First-principles data

1. Cd4TeSSe2 (space group P3m1), 3 + 3 superlattice: PBEsol formation energy -0.50 eV per atom
2. hexagonal AlSbO4 (space group P63mc): optB88-vdW formation energy -1.67 eV per atom
3. trigonal Pb2GeSn (space group P3m1): PET-OMAD-S (machine-learned potential) formation energy 0.21 eV per atom
4. monoclinic GaSbSe3 (space group Cc): MACE-MPA-0 (machine-learned potential) formation energy -0.38 eV per atom